Simulation summary

[r²SCAN] BaSr2Au8Sn3 (space group Pnnm), slab: large (remark: −2.63 eV on another face): HCOO adsorption energy using the regularized-restored SCAN (r²SCAN) functional = -2.99 eV